DFT results

When BaPd3Ga2 (space group P6/mmm, #191) is calculated with BEEF-vdW, the energy of formation is -0.74 eV/atom.